Computed values

Task: estimate the r2SCAN+SOC result for TiVGe2Si2 in F222.
Answer: formation energy -0.33 eV per atom

Task: estimate the HSE06 result for MnFe2SiGe in Pm (remark: doubtful: it includes the strain energy of another functional's geometry).
Answer: formation energy 0.01 eV per atom

Task: estimate the HSE06 result for Si5S6 in C2/m.
Answer: density of states within about 0.4 eV of the Fermi level 0.236 states/eV per atom

Q: What does r2SCAN+D3(BJ) give for YInCl6 in C2/c?
A: The density is 3.071 g/cm³, the mean distance to the nearest neighbour is 2.568 Å, the lattice constant a is 12.08 Å, the lattice constant b is 11.50 Å, the lattice constant c is 6.588 Å and the β of the conventional cell is 100.4 °.